## Co2FeMg (P4/mmm)
EAM (force field) results
remark: doubtful: it relaxed to a cell whose proportions differ from the given one's by over 8%
C44: 67.05 GPa
ν (Hill average): 0.355
polycrystalline longitudinal sound velocity: 5.226 km s⁻¹
transverse elastic wave velocity in the polycrystal: 2.480 km s⁻¹
Debye temperature from elastic constants: 345.0 K

## TiSi2C3 (I-4m2, No. 119)
PET-OMat-S (machine-learned potential) results
C44: 43.31 GPa

## Pb2MnSr (I4/mmm, No. 139)
PET-OMat-S (machine-learned potential) results
remark: not the ground state
C44: 11.55 GPa
ν (Hill average): 0.296
polycrystalline longitudinal sound velocity: 2.439 km s⁻¹
transverse elastic wave velocity in the polycrystal: 1.314 km s⁻¹
Debye temperature from elastic constants: 139.2 K

## face-centered cubic Au
DFT (r2SCAN) results
C44: 26.10 GPa
measured: C44 42 GPa (fcc, 298 K)

## TiC (Fm-3m, No. 225), in the unit cell of HfC
DFT-PBE results
C44: 138.3 GPa
ν (Hill average): 0.149
polycrystalline longitudinal sound velocity: 7.574 km s⁻¹
transverse elastic wave velocity in the polycrystal: 4.866 km s⁻¹
Debye temperature from elastic constants: 688.7 K
measured: unstrained TiC (NaCl type, Fm-3m): Poisson's ratio 0.191 (293 K)

## Al2CoRu (P4/mmm, No. 123)
MACE-MPA-0 (machine-learned potential) results
C44: 137.6 GPa
ν (Hill average): 0.236
polycrystalline longitudinal sound velocity: 7.176 km s⁻¹
transverse elastic wave velocity in the polycrystal: 4.219 km s⁻¹
Debye temperature from elastic constants: 596.5 K

## ordered GaP0.5As0.5 (P3m1, No. 156)
PET-OMat-S (machine-learned potential) results
C44: 37.96 GPa
ν (Hill average): 0.235
empirical-model Hv: 6.446 GPa
polycrystalline longitudinal sound velocity: 5.194 km s⁻¹
transverse elastic wave velocity in the polycrystal: 3.057 km s⁻¹
Debye temperature from elastic constants: 358.4 K

## SnFeBa2O6 (P4/mmm, No. 123)
MACE-MPA-0 (machine-learned potential) results
C44: 70.22 GPa

## ordered Cd0.8Hg0.2S (I-4, No. 82)
MACE-MPA-0 (machine-learned potential) results
C44: 23.73 GPa

## Cd5HgSe2Te4 (P3m1)
PET-MAD-S 1.6 (machine-learned potential) results
C44: 8.25 GPa
ν (Hill average): 0.378
polycrystalline longitudinal sound velocity: 3.019 km s⁻¹
transverse elastic wave velocity in the polycrystal: 1.337 km s⁻¹
Debye temperature from elastic constants: 139.9 K

## Ge4S7Se (R3m)
DFT-PBE results
C44: 27.33 GPa
ν (Hill average): 0.243
polycrystalline longitudinal sound velocity: 4.749 km s⁻¹
transverse elastic wave velocity in the polycrystal: 2.768 km s⁻¹
Debye temperature from elastic constants: 333.2 K

## ScYN2 (P4/mmm, No. 123)
PET-MAD-S 1.6 (machine-learned potential) results
C44: 138.3 GPa
ν (Hill average): 0.172
polycrystalline longitudinal sound velocity: 8.186 km s⁻¹
transverse elastic wave velocity in the polycrystal: 5.152 km s⁻¹
Debye temperature from elastic constants: 715.5 K